Simulation summary

| crystal | symmetry | case | method | remark | result | lab value |
|---|---|---|---|---|---|---|
| Co<sub>4</sub>Ge<sub>2</sub>Si<sub>2</sub>Ta<sub>3</sub> | Immm | - | HISS | - | electronic DOS in a window of about ±0.4 eV centered on the Fermi energy 0.264 states/eV per atom | - |
| Li<sub>3</sub>NbS<sub>2</sub>Se<sub>2</sub> | Cmm2 | +0.8% isotropic strain within the (100) plane | r2SCAN meta-GGA | doubtful | harmonic mean of the directional hole effective masses 1.894 m_e | - |
| Co<sub>3</sub>HfTa<sub>2</sub>Zn<sub>6</sub> | Cmm2 | with the lattice vectors of HfTa<sub>2</sub>Rh<sub>3</sub>Zn<sub>6</sub> | HSE06 hybrid DFT | - | electronic DOS in a window of about ±0.4 eV centered on the Fermi energy 0.434 states/eV per atom | - |
| cubic germanium(II) telluride | - | pressurized to 4 GPa | HSEsol | doubtful: the result may have an error that comes from the set-up or the analysis | theoretical smallest direct gap 0.183 eV | - |
| LaO<sub>6</sub>ScW | P312 | - | PET-OMat-S (machine-learned potential) | - | bulk modulus B 128 GPa | - |
| chalcopyrite copper aluminium ditelluride | - | +1.5% isotropic strain within the (001) plane | HSE06 hybrid DFT | - | volume 28 Å³/atom | - |
| NaMg2AlSeS3 | Cm | -2% biaxial strain in the (010) plane | DFT (PBEsol) | - | E(ε) − E(0) 2.317 meV per atom; ⟨σ<sub>∥</sub>⟩ (tension positive) -0.694 GPa | - |
| CoH<sub>6</sub>NaPb | F-43m | - | vdW-DF-C09 | doubtful | harmonic mean of the directional hole effective masses 1.842 m_e | - |
| MgZn<sub>2</sub> | C2/c | +1.5% biaxial strain parallel to (001), zero out-of-plane strain | DFT-LDA | - | theoretical band gap E<sub>g</sub> 0.0 eV | unstrained MgZn2 (phase not stated): band gap = 0 eV (metallic, no gap) |
| Nb8Ni | I4/mmm | - | MACE-MPA-0 (machine-learned potential) | - | volume 17 Å³/atom | - |
| V7Si | I4/mmm | - | LAK | - | E<sub>f</sub> -0.2 eV atom⁻¹ | - |
| Cu<sub>3</sub>Ta<sub>13</sub> | Amm2 | with the lattice vectors of Cu<sub>3</sub>Mo<sub>13</sub> | HISS | - | electronic DOS in a window of about ±0.4 eV centered on the Fermi energy 0.600 states/eV per atom | - |
| Hg<sub>3</sub>MgS<sub>4</sub> | P-43m | - | HISS | - | volume 25 Å³/atom | - |
| Ru<sub>3</sub>Ta<sub>8</sub>Zn | P4/mmm | - | BEEF-vdW | - | volume 17 Å³/atom | - |
| AlCu<sub>2</sub>InO<sub>4</sub> | P2/m | pressurized to 1.5 GPa | HSE06 hybrid DFT | - | theoretical band gap E<sub>g</sub> 2.6 eV | - |
| barium nickel niobate | P-3m1 | uniaxial [11-20] strain of -2.25% | r2SCAN meta-GGA | doubtful | average electron effective mass 1.22 m_e | - |